First-principles data

R3m InGaZnO4 with 25% of the Zn atoms replaced by W (3.1×10²¹ cm⁻³), host crystal with unmixed Ga and Zn layers at its undoped r2SCAN lattice constants, regularly spaced neutral dopants on sites with mirror symmetry only, without spin-orbit effects
functional: HSE06 on r²SCAN geometries
remark: not checked against measurements; another form is close in energy, and other methods may prefer it; the valence band edge is ill-defined
mean energy of the lowest majority-spin W d level in the conduction band (above the valence band edge): 2.57 eV
bottom of the lowest majority-spin W d level in the conduction band (above the valence band edge): 2.24 eV
top of the lowest majority-spin W d level in the conduction band (above the valence band edge): 2.74 eV
occupancy of the lowest majority-spin W d level in the conduction band: 100 %
share on W of the lowest majority-spin W d level in the conduction band: 75 %